Computed values

Within r2SCAN+rVV10, C30H32Cl2Cu2N6O2S2 in #12 is found to have an elastic constant (C44) of 15.1 GPa, an elastic constant (C55) of 11.6 GPa, an elastic constant (C66) of 9.4 GPa, an elastic constant (C15) of -5.1 GPa, an elastic constant (C25) of -5.0 GPa and an elastic constant (C35) of -11.6 GPa.

Li2IrGa in F-43m was studied in DFT-r2SCAN, where its elastic constant (C11) equals 133 GPa, its elastic constant (C12) equals 91.8 GPa and its elastic constant (C44) equals 73.0 GPa.